When BaTl in Pm-3m is calculated with DFT-r2SCAN, the V/N is 39.5 Å^3/atom.